Simulation summary

According to r²SCAN+rVV10//rev-vdW-DF2, an adlayer of PhEt on Mo(110) (1.12 nm² cell, PhEt: ethylbenzene) (remark: not checked against measurements) has an average adsorption energy per adsorbate at a coverage of 0.9 nm⁻² (negative if bound) of -2.95 eV, an average adsorption energy per adsorbate at a coverage of 1.8 nm⁻² (negative if bound) of -2.85 eV and an average adsorption energy per adsorbate at a coverage of 2.7 nm⁻² (negative if bound) of -2.40 eV.

At the RPBE//rev-vdW-DF2 level, adsorbed AlCl on the (0001) surface of ruthenium (1.02 nm² cell) (remark: not checked against measurements; the surface itself rearranges) shows an average adsorption energy per adsorbate at a coverage of 12.8 nm⁻² (negative if bound) of -1.89 eV.